Computed values

Calculations on bilayer GaNH3F3 with r2SCAN+rVV10 yield an interlayer gap between outermost atomic planes of 1.543 Å.